At the PBE level, a neutral Co-on-Al antisite (site 2 of 2) in TiCo3Al2 (Pmma) (24-atom cell) shows a N(E) within ~0.4 eV of EF of 0.620 states/eV per atom, an electron spin polarization in an energy window around EF of 2.95 %, a total spin moment ms of the cell of 7.079 μB and a largest local magnetic moment (spin contribution) of 1.613 μB.
According to PBE, Ir2P (diiridium phosphide) (Fm-3m, No. 225) has a N(E) within ~0.4 eV of EF of 0.350 states/eV per atom.